Relaxed structures from a DFT study of CH4 adsorbed on bare GaSb(110)

They can include metastable forms and reference structures, such as a clean host or a free molecule. Learned potentials proposed many of the starting structures, and made any amorphous part.

A slab (CGa30H4Sb30), relaxed in r2SCAN+rVV10 with the first 24 atoms held:
65
Lattice="12.9496 0 0 0 12.209 0 0 0 26" pbc="T T F"
Sb 2.157 4.775 5.002
Sb 6.475 4.777 5
Sb 10.793 4.775 5.002
Sb 2.159 10.876 5
Sb 6.475 10.875 5.001
Sb 10.791 10.876 5
Ga 0 3.484 5.759
Ga 4.317 3.487 5.758
Ga 8.633 3.487 5.758
Ga 0 9.585 5.756
Ga 4.316 9.586 5.758
Ga 8.633 9.586 5.758
Sb 0 1.48 7.437
Sb 4.318 1.482 7.436
Sb 8.632 1.482 7.436
Ga 2.156 6.043 7.356
Ga 6.475 6.041 7.355
Ga 10.794 6.043 7.356
Sb 0 7.59 7.443
Sb 4.316 7.584 7.438
Sb 8.634 7.584 7.438
Ga 2.16 12.147 7.351
Ga 6.475 12.145 7.352
Ga 10.789 12.147 7.351
Ga 0.001 3.03 9.59
Ga 4.315 3.033 9.588
Ga 8.635 3.032 9.588
Sb 2.158 4.576 9.588
Sb 6.475 4.574 9.586
Sb 10.793 4.575 9.587
Ga 0 9.145 9.592
Ga 4.317 9.143 9.585
Ga 8.633 9.143 9.585
Sb 2.159 10.688 9.589
Sb 6.475 10.686 9.587
Sb 10.791 10.687 9.588
Sb 0 1.483 11.743
Sb 4.316 1.482 11.741
Sb 8.635 1.482 11.741
Sb 0 7.582 11.735
Sb 4.318 7.583 11.73
Sb 8.632 7.583 11.729
Ga 2.162 6.042 11.82
Ga 6.475 6.041 11.815
Ga 10.788 6.042 11.817
Ga 2.158 12.148 11.826
Ga 6.475 12.149 11.822
Ga 10.793 12.147 11.826
Ga 0 3.48 13.436
Ga 4.316 3.487 13.419
Ga 8.632 3.487 13.418
Ga 0.002 9.582 13.416
Ga 4.323 9.582 13.411
Ga 8.63 9.581 13.411
Sb 2.162 4.782 14.172
Sb 6.474 4.779 14.172
Sb 10.788 4.783 14.171
Sb 2.164 10.865 14.173
Sb 6.476 10.874 14.173
Sb 10.789 10.864 14.173
H 0.747 1.554 15.498
H 11.925 1.677 15.7
C 12.887 1.72 16.21
H 0.06 2.687 16.693
H 12.923 0.927 16.956

A slab (CGa30H4Sb30), relaxed in r2SCAN+rVV10 with the first 24 atoms held:
65
Lattice="12.9496 0 0 0 12.209 0 0 0 26" pbc="T T F"
Sb 2.157 4.775 5.002
Sb 6.475 4.777 5
Sb 10.793 4.775 5.002
Sb 2.159 10.876 5
Sb 6.475 10.875 5.001
Sb 10.791 10.876 5
Ga 0 3.484 5.759
Ga 4.317 3.487 5.758
Ga 8.633 3.487 5.758
Ga 0 9.585 5.756
Ga 4.316 9.586 5.758
Ga 8.633 9.586 5.758
Sb 0 1.48 7.437
Sb 4.318 1.482 7.436
Sb 8.632 1.482 7.436
Ga 2.156 6.043 7.356
Ga 6.475 6.041 7.355
Ga 10.794 6.043 7.356
Sb 0 7.59 7.443
Sb 4.316 7.584 7.438
Sb 8.634 7.584 7.438
Ga 2.16 12.147 7.351
Ga 6.475 12.145 7.352
Ga 10.789 12.147 7.351
Ga 0 3.037 9.585
Ga 4.317 3.035 9.587
Ga 8.634 3.038 9.585
Sb 2.159 4.58 9.589
Sb 6.474 4.579 9.589
Sb 10.793 4.581 9.588
Ga 0.002 9.142 9.592
Ga 4.317 9.136 9.589
Ga 8.632 9.138 9.588
Sb 2.16 10.684 9.587
Sb 6.474 10.681 9.586
Sb 10.79 10.681 9.585
Sb -0.001 1.479 11.731
Sb 4.317 1.478 11.734
Sb 8.636 1.48 11.73
Sb 0.002 7.586 11.742
Sb 4.317 7.588 11.742
Sb 8.632 7.586 11.741
Ga 2.161 6.043 11.825
Ga 6.473 6.042 11.825
Ga 10.792 6.044 11.822
Ga 2.156 12.146 11.82
Ga 6.479 12.148 11.817
Ga 10.791 12.146 11.816
Ga 4.317 3.478 13.415
Ga 8.637 3.478 13.411
Ga 12.945 3.478 13.411
Ga 0.001 9.59 13.42
Ga 4.319 9.584 13.435
Ga 8.634 9.591 13.418
Sb 2.154 4.761 14.173
Sb 6.478 4.761 14.173
Sb 10.791 4.77 14.173
Sb 2.156 10.885 14.172
Sb 6.479 10.888 14.17
Sb 10.792 10.882 14.172
H 3.605 7.658 15.494
H 5.377 7.774 15.703
C 4.413 7.828 16.208
H 4.293 8.802 16.68
H 4.369 7.045 16.964

A slab (CGa30H4Sb30), relaxed in r2SCAN+rVV10 with the first 24 atoms held:
65
Lattice="12.9496 0 0 0 12.209 0 0 0 26" pbc="T T F"
Sb 2.157 4.775 5.002
Sb 6.475 4.777 5
Sb 10.793 4.775 5.002
Sb 2.159 10.876 5
Sb 6.475 10.875 5.001
Sb 10.791 10.876 5
Ga 0 3.484 5.759
Ga 4.317 3.487 5.758
Ga 8.633 3.487 5.758
Ga 0 9.585 5.756
Ga 4.316 9.586 5.758
Ga 8.633 9.586 5.758
Sb 0 1.48 7.437
Sb 4.318 1.482 7.436
Sb 8.632 1.482 7.436
Ga 2.156 6.043 7.356
Ga 6.475 6.041 7.355
Ga 10.794 6.043 7.356
Sb 0 7.59 7.443
Sb 4.316 7.584 7.438
Sb 8.634 7.584 7.438
Ga 2.16 12.147 7.351
Ga 6.475 12.145 7.352
Ga 10.789 12.147 7.351
Ga 0.001 3.036 9.586
Ga 4.316 3.037 9.586
Ga 8.633 3.034 9.588
Sb 2.158 4.58 9.588
Sb 6.476 4.579 9.59
Sb 10.792 4.579 9.589
Ga -0.001 9.143 9.592
Ga 4.318 9.139 9.587
Ga 8.633 9.139 9.587
Sb 2.16 10.683 9.586
Sb 6.475 10.683 9.587
Sb 10.79 10.685 9.587
Sb 0.001 1.48 11.734
Sb 4.315 1.481 11.733
Sb 8.633 1.479 11.737
Sb 0 7.586 11.74
Sb 4.318 7.586 11.739
Sb 8.633 7.588 11.736
Ga 2.159 6.044 11.822
Ga 6.477 6.043 11.825
Ga 10.79 6.043 11.824
Ga 2.159 12.147 11.818
Ga 6.472 12.147 11.82
Ga 10.793 12.147 11.821
Ga 0.004 3.481 13.413
Ga 4.314 3.481 13.413
Ga 8.633 3.481 13.416
Ga 0.003 9.589 13.419
Ga 4.318 9.589 13.418
Ga 8.633 9.58 13.434
Sb 2.159 4.773 14.174
Sb 6.472 4.766 14.175
Sb 10.794 4.766 14.174
Sb 2.16 10.88 14.172
Sb 6.473 10.884 14.172
Sb 10.795 10.881 14.171
H 8.79 7.504 15.275
H 7.34 7.894 16.231
C 8.426 7.835 16.251
H 8.848 8.807 16.502
H 8.741 7.1 16.99

A slab (CGa30H4Sb30), relaxed in r2SCAN+rVV10 with the first 24 atoms held:
65
Lattice="12.9496 0 0 0 12.209 0 0 0 26" pbc="T T F"
Sb 2.157 4.775 5.002
Sb 6.475 4.777 5
Sb 10.793 4.775 5.002
Sb 2.159 10.876 5
Sb 6.475 10.875 5.001
Sb 10.791 10.876 5
Ga 0 3.484 5.759
Ga 4.317 3.487 5.758
Ga 8.633 3.487 5.758
Ga 0 9.585 5.756
Ga 4.316 9.586 5.758
Ga 8.633 9.586 5.758
Sb 0 1.48 7.437
Sb 4.318 1.482 7.436
Sb 8.632 1.482 7.436
Ga 2.156 6.043 7.356
Ga 6.475 6.041 7.355
Ga 10.794 6.043 7.356
Sb 0 7.59 7.443
Sb 4.316 7.584 7.438
Sb 8.634 7.584 7.438
Ga 2.16 12.147 7.351
Ga 6.475 12.145 7.352
Ga 10.789 12.147 7.351
Ga 0 3.03 9.59
Ga 4.315 3.033 9.588
Ga 8.634 3.033 9.588
Sb 2.157 4.576 9.588
Sb 6.474 4.574 9.586
Sb 10.792 4.576 9.587
Ga 0 9.145 9.591
Ga 4.317 9.143 9.585
Ga 8.633 9.143 9.584
Sb 2.159 10.687 9.588
Sb 6.474 10.686 9.587
Sb 10.79 10.687 9.588
Sb -0.001 1.483 11.744
Sb 4.315 1.482 11.741
Sb 8.633 1.482 11.741
Sb 0 7.582 11.735
Sb 4.318 7.584 11.73
Sb 8.63 7.584 11.729
Ga 2.161 6.042 11.819
Ga 6.474 6.041 11.815
Ga 10.788 6.043 11.818
Ga 2.156 12.148 11.826
Ga 6.474 12.149 11.822
Ga 10.792 12.148 11.826
Ga -0.001 3.481 13.436
Ga 4.316 3.487 13.418
Ga 8.632 3.488 13.418
Ga -0.001 9.582 13.416
Ga 4.319 9.582 13.411
Ga 8.627 9.582 13.41
Sb 2.161 4.782 14.172
Sb 6.474 4.779 14.172
Sb 10.787 4.784 14.171
Sb 2.161 10.866 14.173
Sb 6.473 10.874 14.172
Sb 10.786 10.864 14.173
H 12.097 1.602 15.548
H 0.931 1.634 15.667
C 12.946 1.739 16.218
H 12.897 2.722 16.684
H 12.905 0.967 16.985
